Simulation summary

When an O vacancy with added 2 H near the interface of Al2O3 on GaN(0001) (2.7 Å into the amorphous Al2O3 from interface 1, the Ga face, (0001), of GaN against Al2O3) is calculated with HISS (remark: one site in one model; a metastable level in HSE06; the passivant doesn't stay bonded at the defect; includes a wider rearrangement of the stack; the defect moves or rebonds away from this site; the same calculation in HSE06 missed its lab check), the transition level above valence band of GaN (+4/+3) is 2.97 eV.
We ran TASK on N-on-O substitution near the SiO$_2$/polar GaN interfaces (a-SiO$_2$/GaN(000-1) N-face, interface 2, 6.0 Å into the a-SiO$_2$, site bonded to 2 Si) (remark: one site in one model; a metastable level in HSE06; the same calculation in HSE06 missed its lab check) and found that its transition level above valence band of GaN (+1/0) is 0.16 eV.
When an N dangling bond (backed by three Ga) with added OH near the interface of Si3N4 on the polar faces of GaN (1.0 Å into the GaN from interface 2, the N face, (000-1), of GaN against Si3N4) is calculated with r²SCAN (remark: one site in one model; one charge is only metastable; the glass itself may hold the carrier; a lower structure may be missing; a nearby site is lower; a lower state of another sort isn't counted; its depth differs with its charge; the same calculation in HSE06 missed its lab check), the transition level above valence band of GaN (+1/0) is -0.09 eV.
When a Ga vacancy near the interface of HfO2 on GaN(0001) (6.1 Å into the GaN from interface 1, the Ga face, (0001), of GaN against HfO2, at a site bonded to 4 N) is calculated with r²SCAN (remark: one site in one model; the defect moves or rebonds away from this site; the same calculation in HSE06 missed its lab check), the transition level above valence band of GaN (+3/0) is 0.26 eV.
When an O interstitial near where Al$_2$SiO$_5$ meets the (0001) face of GaN (1.3 Å into the GaN from interface 2, the N face, (000-1), of GaN against Al2SiO5, bonded to 4 Ga at charge +2, bonded to 3 Ga at charge -2) is calculated with TASK (remark: one site in one model; includes a wider rearrangement of the stack; the defect moves or rebonds away from this site; its depth differs with its charge; the same calculation in HSE06 missed its lab check), the transition level above valence band of GaN (+2/0) is 0.98 eV.